Calculated properties

Q: What does PBEsol give for CsNaPb2Br6 in P4/mmm?
A: The calculated smallest direct gap is 1.472 eV.